formula, symmetry, case, functional, remark, result
atomic H adsorbed on Si-terminated CoSi2(111) precovered with 9.0 Cl per nm², -, 1.12 nm² cell, rev-vdW-DF2, the surface itself rearranges; may include a further rebuilding of the surface, shortest bond from adsorbate H to surface Co 1.53 Å; shortest bond from adsorbate H to surface Si 1.76 Å
wurtzite AlN, P63mc, "Hf on Al's site next to Zr on Al's site, charge +1, spin 1/2, about C1 symmetry, nucleus: N with 3 Al at 1.87 to 1.89 Å and 1 Zr at 2.10 Å, 2.1 Å from the atom with the most spin", r²SCAN on HSE06 geometries, -, quadrupole coupling eQVzz/h of ¹⁴N -0.98 MHz; net spin on the atom (in its Voronoi cell) 0.041 electrons
W, "Im-3m, no. 229", "Cr randomly substituted for W, N_defects/N_sites = 6.0/100, static ions, directional average", r²SCAN + Kubo-Greenwood on PBEsol geometries, "the extrapolation to zero broadening is over 20% unsure; spin-orbit coupling, which is left out, would probably raise it", residual resistivity 2.0 μΩ cm; residual resistivity per defect concentration 0.33 μΩ cm per % of sites
O monovacancy close to the am-Al2O3/beta-Ga2O3(-201) heterointerface, -, "6.0 Å into β-Ga2O3 from interface 1, site bonded to 4 Ga", HSE, one site in one model; this method missed its lab check; includes rebonding, mass-weighted displacement ΔQ between the charge states (+2/0) 12.2 amu^½ Å
clean AlAs(110) surface, -, "reaction GaCl3(g) → GaCl2* + Cl* (dissociative adsorption; GaCl2 goes to the As atom and Cl to the Al atom) at two bonded surface atoms (bare Al and bare As), 1.36 nm² supercell", transition-state theory on rev-vdW-DF2//r²SCAN+rVV10, r2SCAN+rVV10 missed its lab check on barriers; the saddle may be that of another motion, "log10 of the rate constant of crossing the barrier in s⁻¹ (from the adsorbed state, 400 °C) 8.1; log10 of the rate constant of crossing the barrier in s⁻¹ (from the adsorbed state, 550 °C) 9.0; log10 of the rate constant of crossing the barrier in s⁻¹ (from the adsorbed state, 700 °C) 9.6"
TiTaN2, I41/amd, "Be on N's site, an ordered alloy", RPBE on r²SCAN geometries, not checked against measurements, solution energy (against bulk Be and N2) 3.18 eV
reaction 3 MoO2Br2(g) + 4 N2H4(g) → Mo(s) + 2 MoOBr3(g) + 4 H2(g) + 4 N2(g) + 4 H2O(g), -, -, ωB97M(2) with measured sublimation enthalpies, the same calculation in ωB97M-V missed its lab check, reaction enthalpy at 298 K -3.91 eV
"Ru(0001), with a quarter layer of O in hcp hollows (2×2)", -, "C atom (in CH3; bonded to 3 H, and to Ru of the surface) of reacted ZnMe2 (split into CH3Zn (on Ru) and CH3 (on Ru)), coverage 0.99 per nm²", RPBE ΔSCF on r²SCAN+rVV10 geometries, "its lab check passed, but had no case like this; other products may be lower", "core-level C 1s binding energy (from the Fermi level, calibrated to one measured line) 282.44 eV"
gas-phase dissociative ionization e⁻ + BH(iPr)2 → B(iPr)2 + H⁺ + 2 e⁻, -, -, r²SCAN-D4//ωB97X-D3(BJ), not checked against measurements, thermochemical threshold energy at 0 K 17.82 eV
N2H4 on the (100) surface of rhodium, -, -, rev-vdW-DF2, this method missed its lab check on binding energies, harmonic free energy of adsorption at 10 Pa (200 °C) -0.39 eV; harmonic free energy of adsorption at 10 Pa (300 °C) -0.13 eV; harmonic free energy of adsorption at 10 Pa (400 °C) 0.12 eV
"OH-terminated m-HfO2(-111) (terminal OH: 2.3 nm⁻², bridging OH: 2.3 nm⁻²)", -, "C atom (in C4FeO4; bonded to O and Fe; one of 4 alike) of the adsorbed product of the step Fe(CO)5 → Fe(CO)4* + CO, surface coverage 0.76 nm⁻²", PBEsol ΔSCF on r²SCAN+rVV10 geometries, "its lab check passed, but had no case like this; the product may have lower forms; less sure, as electrons probably drifted into a level that the hole pulls down", "core-level C 1s binding energy (from the vacuum level of the adsorbate-free surface, calibrated to one measured line) 292.11 eV"
gas-phase dissociative ionization e⁻ + MgCl(SMe) → MgCl + SMe⁺ (rearranged) + 2 e⁻, -, -, r²SCAN-D4//ωB97X-D3(BJ), not checked against measurements, thermochemical threshold energy at 0 K 11.00 eV
Si(110) slab with H atoms on the remaining surface sites, -, "band of the Si-H stretch of SiH bonded to three Si (one mode per cell) at the reacting site before the step Cl* + H* → HCl(g) (at two top atoms that face each other across a trough (Ge-Cl and Ge-H)), cell area 1.3 nm²", GGA-PBEsol, not checked against measurements, "infrared intensity (per cell, field normal to the surface) 3.8 km/mol"
3C-SiC (F-43m) with Be on 3.12% of the Si sites (1.5×10²¹ cm⁻³), -, "periodic array of neutral dopants, at the undoped r2SCAN lattice, site symmetry 3m, no spin-orbit coupling", TASK on r²SCAN geometries, "not checked against measurements; another form is close in energy, and other methods may prefer it; its carriers are neither clearly free nor bound; the valence band edge is ill-defined", shift on doping of the fourth-lowest level into which the valence band edge splits (minority spin) 0.867 eV; spectral weight of the fourth-lowest level into which the valence band edge splits (minority spin) 12 %
H2O adsorbed on Ir(111) precovered with 1.9 (Cp) per nm², -, 1.61 nm² cell, r²SCAN+rVV10//rev-vdW-DF2, the same calculation in rev-vdW-DF2 missed its lab check on clean surfaces; the layer rearranges into a lower form than its reference; the clean surface's cell may differ in width; it binds differently on the clean surface, change in adsorption energy from the clean surface (positive if weaker) 0.17 eV
SiH3(NMe2) adsorbed on bare monoclinic WO3(001), -, "non-dissociative adsorption, θ = 0.92 nm⁻²", r²SCAN+rVV10, "at best metastable, as a reacted form is lower in r2SCAN+rVV10", shortest bond from adsorbate N to surface W 2.55 Å; largest change in Si-N bond length on adsorption 0.067 Å; largest change in C-N bond length on adsorption 0.041 Å; largest change in Si-H bond length on adsorption -0.010 Å
β-Ga2O3, "C2/m, no. 12", "osmium incorporated on the gallium sublattice (OsGa), Ga site in a shell of 6 O, mean radius 2.00 Å, charge states +1 and 0 with net moments of 2 μB and 1 μB respectively", HSE06 + one-dimensional multiphonon theory, "other routes probably dominate; such values missed their lab check badly, and real capture can be far faster", direct multiphonon capture cross-section at 300 K (electron capture at charge +1) 2e-18 cm²; direct multiphonon capture cross-section at 150 K (electron capture at charge +1) 4.2e-18 cm²; direct multiphonon capture cross-section at 450 K (electron capture at charge +1) 1.2e-18 cm²; direct multiphonon capture coefficient at 300 K (electron capture at charge +1) 4.5e-11 cm³/s; activation energy of the capture cross-section near 300 K (electron capture at charge +1) -0.03 eV
"perovskite-type SrHfO3 with 2 Sr replaced by K and 1 O removed, per 8 formula units", -, "unstressed, most stable arrangement identified, Pm space group, pseudo-cubic notation with a ≤ b ≤ c", r²SCAN+rVV10, not checked against measurements; includes local shifts around the defects, mean polar displacement of Hf along a 0.010 Å; mean polar displacement of Hf along b 0.006 Å; mean polar displacement of Hf along c 0.000 Å; ionic polarization from formal charges 2.3 μC/cm²
(0001)-oriented α-Al2O3 with a hydroxylated surface (15.3 bridging OH sites/nm²), -, "band of the antisymmetric deformation of CH3 bonded to O (mixed with the umbrella of CH3 bonded to O; 4 modes per cell) at the reacting site after the step O-H* + SiPh(OMe)3 → O-SiPh(OMe)2* + MeOH, cell area 1.4 nm²", rev-vdW-DF2, such values missed their lab check in r2SCAN+rVV10; the product may have lower forms, harmonic wavenumber (intensity-weighted mean) 1444 cm-1
"amorphous multicomponent oxide with In, Ga and Zn cations in a mole ratio of 1:3:6", -, "Ga atom (bonded to 4 O; 1.60 Å from the defect) at an O vacancy (charge +2; the missing O was bonded to 2 Ga and 1 Zn; nearest metals Ga at 1.6 Å, Ga at 2.0 Å, Zn at 2.4 Å, Ga at 3.3 Å and Zn at 3.3 Å)", LAK on r²SCAN geometries, "such values missed their lab check; a learned potential made the glass; includes a lasting rearrangement of the glass; the sign means little, as η is near 1", quadrupole coupling C_Q of ⁷¹Ga -13.9 MHz
HCO* → CO* + H* on Si-terminated ZrSi2(021) (c < a < b), -, -, harmonic transition-state theory on r²SCAN+rVV10//rev-vdW-DF2, the same calculation in rev-vdW-DF2 missed its lab check on barriers, "log10 of the forward rate constant in s⁻¹ (200 °C) 2.7; log10 of the forward rate constant in s⁻¹ (300 °C) 4.5; log10 of the forward rate constant in s⁻¹ (400 °C) 5.8; log10 of the backward rate constant in s⁻¹ (300 °C, per site at unit coverages) 2.3"
ordered Hf0.5Zr0.5O2, "Pc, no. 7", "defect pair of nitrogen incorporated on the oxygen sublattice and lanthanum incorporated on the hafnium sublattice (NO–LaHf), polar orthorhombic phase, Hf and Zr in alternate (001) planes, charge +1, spin 1/2, on the O site with 2 Hf and 2 Zr at a mean 2.19 Å, about C1 symmetry, nucleus: La with 7 O at 2.27 to 2.77 Å and 1 N at 2.64 Å, part of the defect, 2.64 Å from the atom with the most spin", PBEsol on HSE06 geometries, this charge is never the stable one; the isotropic part lacks core polarization, isotropic ¹³⁹La hyperfine coupling a -6.33 MHz; axial ¹³⁹La hyperfine coupling b (A∥ = a + 2b) -2.33 MHz
an O vacancy with added F near the interface of GeO2 on Ge(001), -, 0.4 Å into the amorphous GeO2 from interface 1, HSE, one site in one model; not checked against measurements, binding energy (positive if bound) relative to interstitial F 4.5 Å into the amorphous GeO2 (Fermi level at the VBM of Ge) 1.88 eV; binding energy (positive if bound) relative to interstitial F 4.5 Å into the amorphous GeO2 (Fermi level at mid-gap of Ge) 1.21 eV; binding energy (positive if bound) relative to interstitial F 4.5 Å into the amorphous GeO2 (Fermi level at the CBM of Ge) 0.80 eV
diamond(111) bearing one H atom on each of its top C atoms, -, "etch step (*C)3CH + HCl(g) → (*C)3CCl + H2(g) (HCl replacing H), 0.88 nm² surface cell", RPBE//r²SCAN+rVV10, r2SCAN+rVV10 missed its lab check on barriers; the saddle may be that of another motion, "activation barrier (from the adsorbed state) 2.74 eV; transition-state energy (relative to the separated reactants) 2.78 eV; reverse barrier (from the adsorbed products) 1.77 eV; overall barrier (largest rise from any state to a later one, desorption included) 2.78 eV"
YAG (Al5O12Y3), -, selenium incorporated on the oxygen sublattice (SeO), G0W0@r²SCAN + r²SCAN relaxation energies, an unsure finite-size correction; the carriers may be the host's own; a charge may not be stable; the host's gap may be too narrow; not converged with the cell's size; not checked against measurements, transition level above valence band (+6/+4) 0.74 eV
amorphous indium aluminum zinc oxide (In:Al:Zn = 3:1:2 in atomic ratio) with interstitial hydrogen, -, "154-atom supercell, sample 3, E_F at the CBM, referenced to ½H2", r²SCAN, "a learned potential made the glass; the activation energy is too high, to judge by measurements on In-Ga-Zn oxides", lowest formation energy plus long-range migration barrier (charge +1) 0.08 eV
"Cl(ads) on NiSi2(111) (Si termination, CH3 precoverage 3.5 nm⁻²)", -, surface cell area 1.15 nm², rev-vdW-DF2, -, net Bader charge on the adsorbate -0.73 e; work function change on adsorption 0.24 eV; highest harmonic wavenumber of the adsorbate 287 cm-1
"amorphous multicomponent oxide with In, Ga and Zn cations in a mole ratio of 2:1:3", -, "O atom (of a hydroxyl; neighbours Zn at 2.00 Å (which has 4 O), In at 2.16 Å (6 O), In at 2.29 Å (5 O); H at 1.010 Å; 1.01 Å from the defect) at interstitial H (charge -1; as a hydroxyl; nearest metals Zn at 2.5 Å, Zn at 2.6 Å, Zn at 2.6 Å, Ga at 2.7 Å and In at 2.7 Å)", HSE06 on r²SCAN geometries, "such values missed their lab check; a learned potential made the glass; it may ionize in a larger cell; metals trap two of the electrons, and in HSE06 such forms are almost never as stable as charge +1", quadrupole coupling C_Q of ¹⁷O -3.48 MHz; field-gradient asymmetry η 0.18
pristine GaAs (110) facet, -, "C atom (bonded to 2 H, C and Ga; C-C 1.53 Å, C-Ga 1.99 Å; one of 2 alike) of intact adsorbed GaEt3, surface coverage 0.74 nm⁻²", r²SCAN+rVV10, "at best metastable, as a reacted form is lower", shortest bond length C-H 1.09 Å; longest bond length C-H 1.10 Å; height above the adsorbate-free surface's top heavy atom 3.1 Å
"thermal ALD of NiSi on Ni/Si-terminated NiSi(010) (axes b < a < c) from NiCp(NO), then SiH3Cl", -, "doses: 10 Pa for 2 s then 100 Pa for 10 s, with 5 s purges", a mean-field microkinetic model on r²SCAN+rVV10//rev-vdW-DF2 (worse than guessing on published processes), "this model missed its lab check; growth from the precursor alone may be false; the model has no sink for the precursor's carbon, so any that stays limits growth; no growth of NiSi, with solid Si3N4 favoured; that may be false, as this functional puts deposition too far uphill", net Ni growth per cycle (100 °C) 0.00 atoms/nm²; net Si growth per cycle (100 °C) 0.00 atoms/nm²; net Ni growth per cycle (200 °C) 0.00 atoms/nm²; net Si growth per cycle (200 °C) 0.00 atoms/nm²; net Ni growth per cycle (300 °C) 0.00 atoms/nm²; net Si growth per cycle (300 °C) 0.0053 atoms/nm²
Si-site Mo substitution at the coincidence interface joining tetragonal MoSi2(110) to Si-terminated 3C-SiC(111), -, "on the most compressed Si site, 1 antisite/0.71 nm², 4:9 surface cells, twisted by 0.1°, SiC strained by -2% and -2.3% in plane", r²SCAN, "not checked against measurements; an idealized interface, with no sites tried inside the SiC", segregation energy from a substitutional site in bulk MoSi2 (negative if bound) -0.69 eV
reaction AlH3(N(CH3)3)* → AlH3* + N(CH3)3* on Al-terminated Al3Ta(110) precovered with 17.9 Ta per nm², -, surface cell area 1.4 nm², harmonic transition-state theory on RPBE//rev-vdW-DF2, "a bond is so stretched that an adsorbate may be little more than its pieces; an adsorbed state may be short-lived; it may split as it lands; may be too fast, as any rise to the separated fragments isn't counted; further bonds break past the saddle", log10 of the forward rate constant in s⁻¹ (200 °C) 4.2; log10 of the forward rate constant in s⁻¹ (300 °C) 5.8; log10 of the forward rate constant in s⁻¹ (400 °C) 6.9